{"formula": "intermetallic Co₂NiAl", "sg": "P4/mmm, tetragonal", "xc": "r2SCAN+rVV10", "remark": "doubtful: the cell and its end members may not have kept one structure", "energy of mixing from Ni3Al and Co3Al in the Pm-3m structure [meV/atom]": 3.425}